Computed values

According to transition-state theory on r²SCAN+rVV10, the reaction FC6H4NH2 → C6H5FN* + H* (by N-H scission) on pristine Cu(111) (0.88 nm² cell, gas at 10 Pa) (remark: this method missed its lab check on sticking probabilities; assumes that the H is carried off) has a log10 of the net rate per site in s⁻¹ at 150 °C, ignoring competing reactions of -2.0, a log10 of the net rate per site in s⁻¹ at 250 °C, ignoring competing reactions of -1.5, a log10 of the net rate per site in s⁻¹ at 350 °C, ignoring competing reactions of -1.3 and a log10 of the net rate per site in s⁻¹ at 450 °C, ignoring competing reactions of -1.1.